rVV10 predicts that a nanosheet of Au2SnF8 in P-1 (layer count 2) has a CBM depth below vacuum of 7.55 eV.